DFT results

Task: estimate the PET-OMat-S (machine-learned potential) result for TaPd6Zn (P4/mmm).
Answer: lowest optical phonon at the zone centre (negative if imaginary) 101.1 cm⁻¹

Q: What does DFT (PBEsol) give for SrMg4Ag5 (P4/mmm)?
A: The lowest optical phonon at the zone centre (negative if imaginary) is 45.07 cm⁻¹.

Q: What does DFT (PBEsol) give for YbRuS3 (ytterbium ruthenium sulfide) (No. 62)?
A: The lowest optical phonon at the zone centre (negative if imaginary) is 18.20 cm⁻¹.

Task: estimate the DFT (PBEsol) result for LaAlO (lanthanum aluminum oxide) (No. 129).
Answer: lowest optical phonon at the zone centre (negative if imaginary) 57.73 cm⁻¹